First-principles data

Q: What does r2SCAN+U give for Ni2Pd5O12 in P2/m, #10?
A: The density is 6.22 g/cm³ and the energy above competing phases is 56 meV/atom.